crystal	system	method	remark	size of the quadrupole coupling C_Q of ⁷¹Ga (highest of 10 sites where that is Ga) [MHz]	scatter (1σ) of the size of the quadrupole coupling C_Q of ⁷¹Ga (over 10 sites where that is Ga) [MHz]
amorphous Ga-Zn oxide (Ga:Zn = 1:2)	nearest metal to an H on metal at an O vacancy holding one H (charge -1; with two electrons trapped on metals)	HSE06 on r²SCAN geometries	such values missed their lab check; a learned potential made the glass; some sites may ionize in a larger cell; some sites include a lasting rearrangement of the glass; most sites are probably less stable than at charge +1	29.0	6.3